crystal; functional; result
Pnma GeSe (100) on I222 Ag2BaSnSe4 (001); r²SCAN+rVV10; "separation work 0.285 J m-2; shortest film–substrate distance 3.09 Å; interfacial dipole energy -0.123 eV"
Pnma SrZrO3 (001)/F-43m GaAs (110) interface; r²SCAN+rVV10 with HSE06 band edges; "valence band step from GaAs to SrZrO3 -3.56 eV; conduction band step from GaAs to SrZrO3 0.433 eV"